Simulation summary

bare α-Al2O3(0001), etch step (*F)2(*O)3AlF → the surface without it + AlF3(g) (AlF3 leaving; once the site has reacted with 3 HF), 1.37 nm² cell by RPBE//r²SCAN+rVV10 (remark: not checked against measurements; it's only for a move to another site; other bonds change too; the saddle may be that of another motion) -> reverse barrier (from the adsorbed products) 2.42 eV, overall barrier (largest rise from any state to a later one, desorption included) 4.67 eV
Al(N(CH₃)₂)Cl₂ adsorbed on Al/Co-terminated CoAl(110) by r²SCAN+rVV10//rev-vdW-DF2 (remark: the same calculation in rev-vdW-DF2 missed its lab check on binding energies; some starts fell apart, so it may be short-lived; the slab's lower magnetic state isn't used) -> harmonic free energy of adsorption at 10 Pa (200 °C) -1.11 eV, harmonic free energy of adsorption at 10 Pa (300 °C) -0.82 eV, harmonic free energy of adsorption at 10 Pa (400 °C) -0.54 eV
Cu (space group Fm-3m), Mg-B pair (Mg on Cu's site and interstitial B), 108-site supercell, 2.27 Å apart, sharing 4 host neighbours, B beside 5 Cu by r²SCAN -> shortest B-Cu distance 1.87 Å
Pt(111) (clean surface), reaction [C2H5O]* + Ru(tmm)(CO)3 → [C2H5O]Ru(tmm)(CO)2* + CO (Ru(tmm)(CO)3 = tricarbonyl(trimethylenemethane)ruthenium) at a full inhibitor layer of ethanol (bound by EtOH → C2H5O* + ½ H2; 4.2 per nm²), less one molecule per cell,, 1.67 nm² slab cell, gas phase at 10 Pa by transition-state theory on rev-vdW-DF2//r²SCAN+rVV10 (remark: not checked against measurements; with estimated vibrations) -> log10 of the net rate per site in s⁻¹, ignoring competing reactions (150 °C) -16.9, log10 of the net rate per site in s⁻¹, ignoring competing reactions (250 °C) -14.0, log10 of the net rate per site in s⁻¹, ignoring competing reactions (350 °C) -12.1
a-InGaZnO (In:Ga:Zn = 1:2:1), O atom (bonded to 2 In and 1 Ga; 3.69 Å from the defect) at an O vacancy holding one H (charge -1; as H on metal; the missing O was bonded to 2 In and 1 Ga; nearest metals Ga at 1.6 Å, In at 1.9 Å, In at 2.3 Å, In at 3.2 Å and Zn at 3.3 Å) by LAK on r²SCAN geometries (remark: such values missed their lab check; a learned potential made the glass; metals trap two of the electrons, and in HSE06 such forms are almost never as stable as charge +1) -> quadrupole coupling C_Q of ¹⁷O 4.35 MHz
gaseous ScCp3⁻, doublet, anion of: tris(cyclopentadienyl)scandium by ωB97X-D3(BJ) -> Hirshfeld charge on the Sc atom 0.29 e, Hirshfeld charge on each cyclopentadienyl ligand -0.43 e, Hirshfeld spin population on the Sc atom 0.74, Hirshfeld spin population on each cyclopentadienyl ligand 0.09
gas-phase dissociation Te(iPr) → Te + iPr by ωB97M-V//ωB97X-D3(BJ) (remark: not checked against measurements; a structure keeps a stray imaginary mode) -> bond dissociation energy at 0 K 2.06 eV
(0001) face of AlN with three quarters of its outermost aluminum atoms bound to NH₂ and the remainder to NH₃, C atom (bonded to 3 H and Al; one of 2 alike) of intact adsorbed AlMe2Cl, adsorbed at an areal density of 1.00/nm² by r²SCAN ΔSCF on r²SCAN+rVV10 geometries (remark: not checked against measurements; the slab has an unscreened polarization field) -> core-level C 1s binding-energy shift (relative to C bonded to 3 H and Al in gaseous AlMe2Cl) -2.83 eV, initial-state part of the C 1s shift (relative to C bonded to 3 H and Al in gaseous AlMe2Cl) -1.74 eV, final-state (screening) part of the C 1s shift (relative to C bonded to 3 H and Al in gaseous AlMe2Cl) -1.09 eV
IrI₂* dissociation to IrI* + I* at the (111) surface of iridium by harmonic transition-state theory on rev-vdW-DF2 (remark: this method missed its lab check on barriers) -> log10 of the forward rate constant in s⁻¹ (200 °C) 9.3, log10 of the forward rate constant in s⁻¹ (300 °C) 9.8, log10 of the forward rate constant in s⁻¹ (400 °C) 10.2, log10 of the backward rate constant in s⁻¹ (300 °C, per site at unit coverages) 9.2
gaseous OsO3F2, name: difluorotrioxoosmium by ωB97M-V//ωB97X-D3(BJ) (remark: not checked against measurements; the double hybrid and the other functionals disagree; spin-contaminated) -> vertical ionization energy 13.27 eV
the aqueous oxidation of the Si-Si bond of SiF-Si across the dimer of a nine-atom cage cut from Si(100) and capped with H (a cluster model of silicon) by H2O2, 3 further explicit waters, etchant at 1 mol/L, multistep oxidation by ωB97M-V/C-PCM//B3LYP-D4 (remark: this method missed its lab check) -> Gibbs energy barrier at 25 °C (largest rise from the reactants or any minimum reached first) 96.9 kJ/mol, log10 of the Eyring rate per bond in s⁻¹ (25 °C, 1 mol/L of etchant) -4.2
the gas-phase reaction AsH2Cl → AsH2 + Cl by PBE0-D3(BJ) -> bond dissociation enthalpy at 298 K 309.2 kJ/mol, reaction entropy at 298 K and 1 bar 122 J/(mol K)
an isolated pair of neutral Sr and Te atoms, lowest electronic state found, head-on collision, by centre-of-mass energy by scalar-relativistic LDA (remark: not checked against measurements) -> distance of closest approach (at 1000 eV) 0.698 Å, distance of closest approach (at 3000 eV) 0.4908 Å
neutral loss of NCO on electron ionization of gaseous Se(NCO)₂ (products: Se(NCO)⁺ + NCO + 2 e⁻) by B2GP-PLYP-D3(BJ)//ωB97X-D3(BJ) (remark: not checked against measurements) -> thermochemical threshold energy at 0 K 11.55 eV
a-InGaZnO (In:Ga:Zn = 2:3:1), Zn atom (bonded to 5 O; to 4 O without the defect; 2.44 Å from the defect) at interstitial H (charge -1; as a hydroxyl; nearest metals Zn at 2.4 Å, In at 2.5 Å, In at 2.5 Å, In at 2.6 Å and In at 2.9 Å) by LAK on r²SCAN geometries (remark: such values missed their lab check; a learned potential made the glass; metals trap two of the electrons, and in HSE06 such forms are almost never as stable as charge +1; includes a lasting rearrangement of the glass; the sign means little, as η is near 1) -> quadrupole coupling C_Q of ⁶⁷Zn -18.0 MHz
transition state of the gas-phase oxidative addition RhCp + H2O → RhHCp(OH), on the singlet potential energy surface by ωB97X-D3(BJ) -> magnitude of the imaginary frequency 1203 cm-1, total Hirshfeld charge on the first reactant's atoms 0.17 e